Relaxed structures from a DFT study of NH3 adsorbed on Ir(211) precovered with 1.6 acac per nm²

They can include metastable forms and reference structures, such as a clean host or a free molecule. Learned potentials proposed many of the starting structures, and made any amorphous part.

A slab (C15H24Ir120NO6), relaxed in rev-vdW-DF2 with the first 60 atoms held:
166
Lattice="13.643 0 0 -2.7286 13.3674 0 0 0 27.5" pbc="T T F"
Ir 6.822 0 6
Ir -0.273 1.337 6
Ir 6.276 2.674 6
Ir -0.819 4.01 6
Ir 5.73 5.347 6
Ir -1.364 6.684 6
Ir 5.184 8.02 6
Ir -1.91 9.357 6
Ir 4.639 10.694 6
Ir -2.456 12.031 6
Ir 2.183 0.446 6.788
Ir 8.732 1.782 6.788
Ir 1.637 3.119 6.788
Ir 8.186 4.456 6.788
Ir 1.091 5.792 6.788
Ir 7.64 7.129 6.788
Ir 0.546 8.466 6.788
Ir 7.094 9.803 6.788
Ir 0 11.139 6.788
Ir 6.549 12.476 6.788
Ir 11.187 0.891 7.575
Ir 4.093 2.228 7.575
Ir 10.642 3.565 7.575
Ir 3.547 4.901 7.575
Ir 10.096 6.238 7.575
Ir 3.002 7.575 7.575
Ir 9.55 8.912 7.575
Ir 2.456 10.248 7.575
Ir 9.004 11.585 7.575
Ir 1.91 12.922 7.575
Ir 0 0 8.363
Ir 6.549 1.337 8.363
Ir -0.546 2.674 8.363
Ir 6.003 4.01 8.363
Ir -1.091 5.347 8.363
Ir 5.457 6.684 8.363
Ir -1.637 8.02 8.363
Ir 4.912 9.357 8.363
Ir -2.183 10.694 8.363
Ir 4.366 12.031 8.363
Ir 9.004 0.446 9.151
Ir 1.91 1.782 9.151
Ir 8.459 3.119 9.151
Ir 1.364 4.456 9.151
Ir 7.913 5.792 9.151
Ir 0.819 7.129 9.151
Ir 7.367 8.466 9.151
Ir 0.273 9.803 9.151
Ir 6.822 11.139 9.151
Ir -0.273 12.476 9.151
Ir 4.366 0.891 9.938
Ir 10.914 2.228 9.938
Ir 3.82 3.565 9.938
Ir 10.369 4.901 9.938
Ir 3.274 6.238 9.938
Ir 9.823 7.575 9.938
Ir 2.729 8.912 9.938
Ir 9.277 10.248 9.938
Ir 2.183 11.585 9.938
Ir 8.732 12.922 9.938
Ir 13.339 1.328 10.72
Ir 6.249 2.677 10.716
Ir 12.797 4.008 10.714
Ir 5.698 5.346 10.722
Ir 12.256 6.685 10.72
Ir 5.158 8.014 10.713
Ir 11.7 9.345 10.718
Ir 4.611 10.69 10.718
Ir 11.155 12.028 10.72
Ir 4.07 13.365 10.708
Ir 8.707 1.778 11.442
Ir 2.158 0.444 11.452
Ir 1.598 3.113 11.461
Ir 8.155 4.456 11.451
Ir 1.069 5.788 11.458
Ir 7.616 7.124 11.453
Ir 0.516 8.464 11.46
Ir 7.062 9.805 11.486
Ir -0.042 11.131 11.457
Ir 6.523 12.466 11.486
Ir 11.197 0.894 12.324
Ir 4.101 2.227 12.296
Ir 10.646 3.559 12.266
Ir 3.557 4.87 12.302
Ir 10.107 6.238 12.297
Ir 3.008 7.587 12.279
Ir 9.562 8.893 12.323
Ir 2.463 10.272 12.309
Ir 9.005 11.575 12.285
Ir 1.911 12.923 12.257
Ir 6.545 1.34 13.109
Ir 13.088 2.674 13.116
Ir 6.011 4.014 13.146
Ir -1.075 5.35 13.112
Ir -1.614 8.024 13.142
Ir 4.912 9.353 13.096
Ir -2.176 10.68 13.119
Ir 4.373 12.044 13.11
Ir -2.712 13.366 13.134
Ir 5.452 6.693 13.151
Ir 8.97 0.497 13.768
Ir 1.851 1.795 13.767
Ir 8.41 3.104 13.755
Ir 1.347 4.455 13.786
Ir 7.853 5.803 13.764
Ir 0.808 7.132 13.781
Ir 7.361 8.455 13.781
Ir 0.281 9.809 13.79
Ir 6.795 11.128 13.834
Ir -0.318 12.457 13.759
Ir 4.273 0.864 14.535
Ir 10.287 4.878 14.539
Ir 3.172 6.222 14.506
Ir 10.816 2.243 14.568
Ir 3.755 3.561 14.559
Ir 9.77 7.539 14.553
Ir 2.686 8.879 14.565
Ir 9.234 10.224 14.554
Ir 2.094 11.601 14.558
Ir 8.65 12.914 14.579
O 6.281 11.113 15.978
H 4.565 9.79 16.208
H 7.212 0.798 16.31
H -0.408 4.67 16.321
C 5.129 0.293 16.395
O 11.24 2.906 16.436
C 11.132 4.268 16.416
N 3.648 9.365 16.42
O 2.568 12.299 16.416
O 9.434 10.744 16.48
C 9.319 12.094 16.484
H -2.233 12.54 16.529
C 3.735 0.785 16.586
O 3.661 3.2 16.638
C 9.764 4.825 16.584
O 9.712 7.238 16.627
C 7.975 12.722 16.585
H 6.16 2.152 16.796
H 12.257 6.077 16.816
C 6.773 11.922 16.807
C 6.319 1.069 16.895
H 9.032 4.062 16.883
C 12.36 4.987 16.907
H 3.103 10.058 16.946
H 0.317 13.352 16.884
H 13.096 0.536 17.044
H 3.793 8.526 16.988
C 10.501 12.813 17.087
H 10.713 0.289 17.16
C 3.404 2.078 17.169
C 9.519 6.13 17.201
H 6.498 0.821 17.958
H 12.535 4.72 17.965
H 5.031 11.758 18.061
C 6.09 12.034 18.14
H 10.627 12.492 18.138
H 1.568 1.895 18.217
C 2.628 2.102 18.454
H 7.899 5.833 18.547
H 6.186 13.048 18.549
C 8.949 6.169 18.588
H 6.593 11.346 18.843
H 2.685 3.095 18.916
H 8.978 7.192 18.983
H 2.966 1.324 19.152
H 9.483 5.479 19.258

A slab (C15H24Ir120NO6), relaxed in rev-vdW-DF2 with the first 60 atoms held:
166
Lattice="13.643 0 0 -2.7286 13.3674 0 0 0 27.5" pbc="T T F"
Ir 6.822 0 6
Ir -0.273 1.337 6
Ir 6.276 2.674 6
Ir -0.819 4.01 6
Ir 5.73 5.347 6
Ir -1.364 6.684 6
Ir 5.184 8.02 6
Ir -1.91 9.357 6
Ir 4.639 10.694 6
Ir -2.456 12.031 6
Ir 2.183 0.446 6.788
Ir 8.732 1.782 6.788
Ir 1.637 3.119 6.788
Ir 8.186 4.456 6.788
Ir 1.091 5.792 6.788
Ir 7.64 7.129 6.788
Ir 0.546 8.466 6.788
Ir 7.094 9.803 6.788
Ir 0 11.139 6.788
Ir 6.549 12.476 6.788
Ir 11.187 0.891 7.575
Ir 4.093 2.228 7.575
Ir 10.642 3.565 7.575
Ir 3.547 4.901 7.575
Ir 10.096 6.238 7.575
Ir 3.002 7.575 7.575
Ir 9.55 8.912 7.575
Ir 2.456 10.248 7.575
Ir 9.004 11.585 7.575
Ir 1.91 12.922 7.575
Ir 0 0 8.363
Ir 6.549 1.337 8.363
Ir -0.546 2.674 8.363
Ir 6.003 4.01 8.363
Ir -1.091 5.347 8.363
Ir 5.457 6.684 8.363
Ir -1.637 8.02 8.363
Ir 4.912 9.357 8.363
Ir -2.183 10.694 8.363
Ir 4.366 12.031 8.363
Ir 9.004 0.446 9.151
Ir 1.91 1.782 9.151
Ir 8.459 3.119 9.151
Ir 1.364 4.456 9.151
Ir 7.913 5.792 9.151
Ir 0.819 7.129 9.151
Ir 7.367 8.466 9.151
Ir 0.273 9.803 9.151
Ir 6.822 11.139 9.151
Ir -0.273 12.476 9.151
Ir 4.366 0.891 9.938
Ir 10.914 2.228 9.938
Ir 3.82 3.565 9.938
Ir 10.369 4.901 9.938
Ir 3.274 6.238 9.938
Ir 9.823 7.575 9.938
Ir 2.729 8.912 9.938
Ir 9.277 10.248 9.938
Ir 2.183 11.585 9.938
Ir 8.732 12.922 9.938
Ir 13.339 1.328 10.72
Ir 6.249 2.677 10.716
Ir 12.798 4.008 10.714
Ir 5.698 5.346 10.723
Ir 12.256 6.685 10.72
Ir 5.158 8.014 10.713
Ir 11.7 9.345 10.718
Ir 4.611 10.69 10.718
Ir 11.156 12.028 10.72
Ir 4.07 13.365 10.708
Ir 8.707 1.778 11.442
Ir 2.158 0.444 11.452
Ir 1.598 3.113 11.461
Ir 8.155 4.456 11.451
Ir 1.069 5.788 11.458
Ir 7.616 7.124 11.453
Ir 0.517 8.464 11.46
Ir 7.062 9.805 11.486
Ir -0.041 11.131 11.457
Ir 6.523 12.466 11.486
Ir 11.197 0.894 12.324
Ir 4.101 2.227 12.296
Ir 10.646 3.558 12.266
Ir 3.557 4.869 12.302
Ir 10.107 6.238 12.297
Ir 3.008 7.587 12.279
Ir 9.562 8.893 12.324
Ir 2.463 10.272 12.309
Ir 9.005 11.575 12.285
Ir 1.911 12.923 12.258
Ir 6.545 1.34 13.109
Ir 13.088 2.673 13.116
Ir 6.011 4.014 13.146
Ir -1.075 5.35 13.112
Ir -1.614 8.024 13.142
Ir 4.912 9.353 13.096
Ir -2.175 10.68 13.119
Ir 4.373 12.044 13.11
Ir -2.711 13.366 13.134
Ir 5.452 6.693 13.151
Ir 8.97 0.497 13.768
Ir 1.851 1.795 13.768
Ir 8.41 3.104 13.755
Ir 1.347 4.455 13.786
Ir 7.853 5.804 13.764
Ir 0.808 7.132 13.781
Ir 7.361 8.455 13.781
Ir 0.281 9.809 13.79
Ir 6.795 11.128 13.834
Ir -0.318 12.458 13.759
Ir 4.274 0.865 14.536
Ir 10.287 4.878 14.539
Ir 3.172 6.222 14.506
Ir 10.816 2.243 14.568
Ir 3.756 3.561 14.56
Ir 9.77 7.539 14.553
Ir 2.686 8.879 14.565
Ir 9.234 10.224 14.554
Ir 2.094 11.6 14.557
Ir 8.651 12.914 14.579
O 6.282 11.111 15.978
H 4.566 9.786 16.208
H 7.221 0.785 16.304
H -0.408 4.669 16.319
C 5.136 0.291 16.394
O 11.239 2.906 16.436
C 11.132 4.268 16.416
N 3.647 9.364 16.421
O 2.57 12.296 16.416
O 9.438 10.746 16.48
C 9.32 12.096 16.484
H -2.232 12.545 16.529
C 3.745 0.788 16.587
O 3.671 3.203 16.639
C 9.764 4.826 16.584
O 9.713 7.238 16.627
C 7.976 12.722 16.584
H 6.176 2.145 16.79
H 12.258 6.077 16.815
C 6.776 11.918 16.808
C 6.33 1.062 16.89
H 9.032 4.063 16.884
C 12.36 4.987 16.906
H 3.104 10.061 16.944
H 0.323 13.359 16.889
H 13.095 0.54 17.043
H 3.789 8.526 16.99
C 10.502 12.817 17.087
H 10.712 0.288 17.16
C 3.426 2.083 17.178
C 9.521 6.13 17.202
H 6.51 0.815 17.953
H 12.536 4.72 17.964
H 5.041 11.742 18.07
C 6.099 12.022 18.145
H 10.628 12.496 18.137
H 1.624 1.873 18.28
C 2.685 2.107 18.483
H 7.906 5.827 18.553
C 8.955 6.17 18.59
H 6.193 13.035 18.558
H 6.609 11.333 18.842
H 2.735 3.106 18.932
H 8.979 7.193 18.983
H 3.061 1.344 19.179
H 9.495 5.484 19.259

A slab (C15H24Ir120NO6), relaxed in rev-vdW-DF2 with the first 60 atoms held:
166
Lattice="13.643 0 0 -2.7286 13.3674 0 0 0 27.5" pbc="T T F"
Ir 6.822 0 6
Ir -0.273 1.337 6
Ir 6.276 2.674 6
Ir -0.819 4.01 6
Ir 5.73 5.347 6
Ir -1.364 6.684 6
Ir 5.184 8.02 6
Ir -1.91 9.357 6
Ir 4.639 10.694 6
Ir -2.456 12.031 6
Ir 2.183 0.446 6.788
Ir 8.732 1.782 6.788
Ir 1.637 3.119 6.788
Ir 8.186 4.456 6.788
Ir 1.091 5.792 6.788
Ir 7.64 7.129 6.788
Ir 0.546 8.466 6.788
Ir 7.094 9.803 6.788
Ir 0 11.139 6.788
Ir 6.549 12.476 6.788
Ir 11.187 0.891 7.575
Ir 4.093 2.228 7.575
Ir 10.642 3.565 7.575
Ir 3.547 4.901 7.575
Ir 10.096 6.238 7.575
Ir 3.002 7.575 7.575
Ir 9.55 8.912 7.575
Ir 2.456 10.248 7.575
Ir 9.004 11.585 7.575
Ir 1.91 12.922 7.575
Ir 0 0 8.363
Ir 6.549 1.337 8.363
Ir -0.546 2.674 8.363
Ir 6.003 4.01 8.363
Ir -1.091 5.347 8.363
Ir 5.457 6.684 8.363
Ir -1.637 8.02 8.363
Ir 4.912 9.357 8.363
Ir -2.183 10.694 8.363
Ir 4.366 12.031 8.363
Ir 9.004 0.446 9.151
Ir 1.91 1.782 9.151
Ir 8.459 3.119 9.151
Ir 1.364 4.456 9.151
Ir 7.913 5.792 9.151
Ir 0.819 7.129 9.151
Ir 7.367 8.466 9.151
Ir 0.273 9.803 9.151
Ir 6.822 11.139 9.151
Ir -0.273 12.476 9.151
Ir 4.366 0.891 9.938
Ir 10.914 2.228 9.938
Ir 3.82 3.565 9.938
Ir 10.369 4.901 9.938
Ir 3.274 6.238 9.938
Ir 9.823 7.575 9.938
Ir 2.729 8.912 9.938
Ir 9.277 10.248 9.938
Ir 2.183 11.585 9.938
Ir 8.732 12.922 9.938
Ir 13.339 1.328 10.722
Ir 6.25 2.674 10.715
Ir 12.797 4.006 10.712
Ir 5.699 5.343 10.721
Ir 12.256 6.685 10.711
Ir 5.158 8.012 10.712
Ir 11.699 9.348 10.718
Ir 4.611 10.687 10.718
Ir 11.154 12.029 10.721
Ir 4.071 13.364 10.706
Ir 8.71 1.773 11.448
Ir 8.16 4.448 11.447
Ir 2.155 0.444 11.451
Ir 1.604 3.113 11.459
Ir 1.071 5.789 11.459
Ir 7.617 7.123 11.451
Ir 0.51 8.463 11.466
Ir 7.064 9.806 11.482
Ir -0.041 11.132 11.459
Ir 6.526 12.466 11.485
Ir 11.189 0.901 12.345
Ir 4.101 2.226 12.296
Ir 10.643 3.554 12.296
Ir 3.564 4.868 12.302
Ir 10.106 6.235 12.265
Ir 3.008 7.587 12.277
Ir 9.563 8.899 12.321
Ir 2.462 10.274 12.31
Ir 9.001 11.583 12.291
Ir 1.91 12.924 12.258
Ir 0.015 0.004 13.14
Ir 6.545 1.341 13.111
Ir 13.095 2.68 13.112
Ir 6.017 4.01 13.145
Ir -1.065 5.361 13.094
Ir -1.637 8.024 13.14
Ir 4.916 9.344 13.096
Ir -2.178 10.685 13.119
Ir 4.371 12.037 13.108
Ir 5.46 6.69 13.152
Ir 7.865 5.785 13.749
Ir 8.948 0.476 13.771
Ir 1.854 1.795 13.766
Ir 8.417 3.099 13.762
Ir 1.348 4.46 13.781
Ir 0.81 7.137 13.785
Ir 7.374 8.445 13.776
Ir 0.279 9.809 13.791
Ir 6.792 11.129 13.832
Ir -0.319 12.46 13.76
Ir 4.276 0.867 14.537
Ir 10.318 4.913 14.514
Ir 3.175 6.222 14.503
Ir 9.239 10.226 14.548
Ir 10.876 2.246 14.58
Ir 3.752 3.56 14.56
Ir 9.741 7.528 14.593
Ir 2.687 8.879 14.564
Ir 2.091 11.6 14.558
Ir 8.648 12.906 14.591
O 6.25 11.099 15.964
H 4.555 9.798 16.213
H 7.234 0.786 16.299
H -0.017 4.054 16.337
C 5.147 0.291 16.394
N 3.647 9.352 16.421
O 2.579 12.296 16.411
H -0.342 2.309 16.492
C 11.13 4.952 16.478
C 9.797 5.533 16.544
H 11.962 5.662 16.533
O 9.749 6.903 16.514
O 9.35 10.665 16.494
C 9.279 12.015 16.519
C 3.759 0.795 16.587
O 3.668 3.208 16.639
C 11.528 3.543 16.553
H -2.263 12.431 16.561
C 7.96 12.682 16.592
O 10.691 2.535 16.668
H 6.192 2.147 16.782
C -0.652 3.304 16.833
H 7.682 5.232 16.762
C 6.744 11.896 16.802
H 3.063 0.003 16.893
C 6.344 1.063 16.885
H 3.812 8.508 16.976
H 3.091 10.025 16.961
H 8.681 3.787 17.14
H 10.705 0.253 17.158
H 13.089 0.388 17.211
C 3.465 2.09 17.195
C 8.621 4.88 17.217
C 10.482 12.668 17.152
H 6.526 0.821 17.948
H -0.497 3.386 17.925
H 5.009 11.714 18.063
C 6.065 12.004 18.136
H 10.617 12.256 18.169
H 8.619 5.171 18.282
H 1.803 1.7 18.469
H 6.152 13.022 18.538
C 2.827 2.106 18.553
H 6.581 11.327 18.839
H 2.77 3.13 18.941
H 3.37 1.456 19.255

A slab (C15H21Ir120O6), relaxed in rev-vdW-DF2 with the first 60 atoms held:
162
Lattice="13.643 0 0 -2.7286 13.3674 0 0 0 27.5" pbc="T T F"
Ir 6.822 0 6
Ir -0.273 1.337 6
Ir 6.276 2.674 6
Ir -0.819 4.01 6
Ir 5.73 5.347 6
Ir -1.364 6.684 6
Ir 5.184 8.02 6
Ir -1.91 9.357 6
Ir 4.639 10.694 6
Ir -2.456 12.031 6
Ir 2.183 0.446 6.788
Ir 8.732 1.782 6.788
Ir 1.637 3.119 6.788
Ir 8.186 4.456 6.788
Ir 1.091 5.792 6.788
Ir 7.64 7.129 6.788
Ir 0.546 8.466 6.788
Ir 7.094 9.803 6.788
Ir 0 11.139 6.788
Ir 6.549 12.476 6.788
Ir 11.187 0.891 7.575
Ir 4.093 2.228 7.575
Ir 10.642 3.565 7.575
Ir 3.547 4.901 7.575
Ir 10.096 6.238 7.575
Ir 3.002 7.575 7.575
Ir 9.55 8.912 7.575
Ir 2.456 10.248 7.575
Ir 9.004 11.585 7.575
Ir 1.91 12.922 7.575
Ir 0 0 8.363
Ir 6.549 1.337 8.363
Ir -0.546 2.674 8.363
Ir 6.003 4.01 8.363
Ir -1.091 5.347 8.363
Ir 5.457 6.684 8.363
Ir -1.637 8.02 8.363
Ir 4.912 9.357 8.363
Ir -2.183 10.694 8.363
Ir 4.366 12.031 8.363
Ir 9.004 0.446 9.151
Ir 1.91 1.782 9.151
Ir 8.459 3.119 9.151
Ir 1.364 4.456 9.151
Ir 7.913 5.792 9.151
Ir 0.819 7.129 9.151
Ir 7.367 8.466 9.151
Ir 0.273 9.803 9.151
Ir 6.822 11.139 9.151
Ir -0.273 12.476 9.151
Ir 4.366 0.891 9.938
Ir 10.914 2.228 9.938
Ir 3.82 3.565 9.938
Ir 10.369 4.901 9.938
Ir 3.274 6.238 9.938
Ir 9.823 7.575 9.938
Ir 2.729 8.912 9.938
Ir 9.277 10.248 9.938
Ir 2.183 11.585 9.938
Ir 8.732 12.922 9.938
Ir 13.34 1.328 10.72
Ir 6.25 2.677 10.715
Ir 12.796 4.007 10.714
Ir 5.699 5.347 10.723
Ir 12.255 6.684 10.718
Ir 5.159 8.019 10.714
Ir 11.7 9.346 10.718
Ir 4.612 10.688 10.721
Ir 11.156 12.029 10.721
Ir 4.07 13.363 10.712
Ir 8.708 1.777 11.441
Ir 2.159 0.443 11.454
Ir 1.597 3.112 11.46
Ir 8.155 4.457 11.451
Ir 1.066 5.785 11.454
Ir 7.615 7.127 11.453
Ir 0.514 8.465 11.461
Ir 7.061 9.807 11.486
Ir -0.042 11.132 11.457
Ir 6.523 12.466 11.486
Ir 11.2 0.894 12.325
Ir 4.098 2.23 12.296
Ir 10.643 3.558 12.266
Ir 3.558 4.866 12.302
Ir 10.106 6.239 12.297
Ir 3.009 7.572 12.261
Ir 9.562 8.895 12.324
Ir 2.462 10.281 12.299
Ir 9.002 11.576 12.286
Ir 1.911 12.925 12.261
Ir 6.544 1.341 13.109
Ir 13.088 2.673 13.116
Ir 6.011 4.014 13.147
Ir -1.08 5.346 13.115
Ir 5.449 6.695 13.146
Ir -1.619 8.023 13.132
Ir 4.905 9.352 13.122
Ir -2.179 10.681 13.12
Ir 4.367 12.042 13.11
Ir -2.707 13.365 13.134
Ir 8.971 0.5 13.767
Ir 1.851 1.797 13.769
Ir 8.408 3.104 13.754
Ir 1.348 4.458 13.784
Ir 7.851 5.805 13.763
Ir 0.794 7.12 13.776
Ir 7.358 8.456 13.779
Ir 0.288 9.817 13.793
Ir 6.792 11.128 13.836
Ir -0.309 12.451 13.764
Ir 4.274 0.866 14.528
Ir 10.283 4.879 14.538
Ir 3.168 6.247 14.505
Ir 2.64 8.861 14.508
Ir 10.815 2.244 14.569
Ir 3.754 3.562 14.559
Ir 9.767 7.539 14.553
Ir 9.237 10.226 14.555
Ir 2.119 11.571 14.591
Ir 8.652 12.915 14.577
O 6.28 11.116 15.922
H 7.224 0.859 16.3
H -0.414 4.672 16.324
C 5.149 0.328 16.385
O 11.233 2.909 16.435
C 11.125 4.271 16.419
O 2.608 12.344 16.396
O 9.44 10.744 16.478
C 9.315 12.094 16.496
H -2.238 12.55 16.538
C 3.747 0.797 16.582
O 3.654 3.209 16.629
C 9.758 4.829 16.584
O 9.71 7.241 16.624
C 7.972 12.709 16.578
H 6.157 2.199 16.798
H 12.251 6.079 16.821
C 6.774 11.883 16.78
C 6.33 1.118 16.888
H 9.024 4.067 16.881
C 12.353 4.989 16.91
H 0.345 13.354 16.892
H 13.084 0.539 17.06
C 10.496 12.816 17.098
H 10.688 0.274 17.155
C 3.41 2.087 17.167
C 9.513 6.135 17.201
H 6.512 0.86 17.947
H 12.529 4.722 17.968
H 5.082 11.516 18.045
C 6.098 11.922 18.118
H 10.625 12.492 18.146
H 1.6 1.873 18.252
C 2.658 2.11 18.465
H 7.877 5.884 18.532
H 6.079 12.948 18.512
C 8.94 6.178 18.585
H 6.69 11.313 18.823
H 2.701 3.109 18.914
H 9.001 7.195 18.991
H 3.029 1.348 19.164
H 9.443 5.461 19.249
